DFT results

K₂SrSb₂O₇ (#15) | r2SCAN meta-GGA | V/N: 17 Å3/atom
Na2InAlS4 (I-4) | r2SCAN+rVV10 | total magnetic moment per atom: 0.0 μB/atom